Calculated properties

formula  case  theory  remark  energy of the proposed path's top above the separately adsorbed products [eV]
Al(CH3)3* → Al(CH3)2* + CH3* step on Al-terminated Al3Ti(110) already holding 3.6 N(CH3)2* per nm²  slab cell with a surface area of 1.4 nm²  r²SCAN+rVV10//rev-vdW-DF2  the same calculation in rev-vdW-DF2 missed its lab check on clean surfaces' barriers; the layer rearranges into a higher form than its reference, and a lower one may exist; an adsorbed state may be short-lived; the barrier may be far too high, as the top wasn't joined to the reactant; no saddle, as the path falls straight to the products; further bonds break past the saddle  1.21
reaction AlH(CH3)2* → AlH(CH3)* + CH3* on Al-terminated RuAl(100) precovered with 3.1 (Cp) per nm²  slab cell with a surface area of 1.61 nm²  RPBE//rev-vdW-DF2  no saddle, and the path may rise further  0.59
Si3H8_ad → SiH3SiH2_ad + SiH3_ad on F-precovered TaSi2(10-12) (Si-term., 15.7 F_ad/nm²)  slab cell with a surface area of 1.53 nm²  optB88-vdW//rev-vdW-DF2  the same calculation in rev-vdW-DF2 missed its lab check on clean surfaces' barriers; the surface itself rearranges; the layer rearranges into a lower form than its reference; an adsorbed state may be short-lived; the layer has a lower arrangement that the search missed; counts from the reactant's rearranged layer; the search may have missed a lower arrangement of the layer; may include a further rebuilding of the surface; no saddle, and the path may rise further  3.26
loss of one O atom from adsorbed O3 to the Ru(0001) surface, leaving O2* and O*, at a C2H5 precoverage of 2.9 per nm²  slab cell with a surface area of 1.02 nm²  rev-vdW-DF2  this method missed its lab check on clean surfaces' barriers; an adsorbed state may be short-lived; it may split as it lands; the layer rearranges into a higher form than its reference, and a lower one may exist; the search may have missed a lower arrangement of the layer; no saddle, as the path falls straight to the products; a reactant or product has no intact minimum  3.49